crystal  space group  case  method  remark  average nearest-neighbor outward relaxation at the defect site [Å]  largest atomic shift in the host crystal [Å]
ordered Zr0.25Ti1.75N  No. 38  neutral titanium vacancy defect (VTi) (site 2 of 4), 24-atom cell  DFT (PBE)  -  0.040  0.127
Sn2Ge3Si3  P3m1  neutral Si vacancy (site 1 of 3), 32-atom cell  DFT (PBEsol)  -  -0.504  1.510
θ-Al2O3  No. 12  neutral aluminum vacancy defect (VAl) (6-fold site), 30-atom cell  DFT (PBEsol)  -  0.208  0.373
ZrRe2  No. 194  neutral zirconium vacancy defect (VZr), 36-atom cell  DFT (PBE)  -  -0.042  0.179
Hf2Ti3CN4  No. 160  neutral titanium antisite on the hafnium site (TiHf) (next to 3 C and 3 N), 40-atom cell  r2SCAN meta-GGA  -  -0.038  0.045
CuPt-ordered GaAs0.5Sb0.5  No. 160  neutral antimony antisite on the arsenic site (SbAs), 28-atom cell  DFT (PBEsol)  -  0.137  0.151
ordered Si0.5Ge0.5  No. 166  neutral germanium vacancy defect (VGe), 52-atom cell  DFT (PBE)  -  -0.281  0.349
ScAlGa6O12  No. 1  neutral scandium antisite on the gallium site (ScGa) (site 1 of 6), 40-atom cell  DFT (PBE)  -  0.077  0.112
Pb2CdS2Se  P3m1  neutral S vacancy (next to 6 Pb), 24-atom cell  DFT (PBEsol)  -  -0.086  0.095
Zn2SiGeAs4  No. 82  neutral zinc vacancy defect (VZn) (site 1 of 2), 40-atom cell  r2SCAN meta-GGA  -  -0.219  0.231
AgGa2  P4/mmm  neutral Ga vacancy, 24-atom cell  DFT (PBE)  -  -0.120  0.585
H4SnN2F2  No. 12  neutral tin vacancy defect (VSn), 36-atom cell  rev-vdW-DF2  doubtful: the cell, or its vacuum, may be too small for this result  0.290  1.026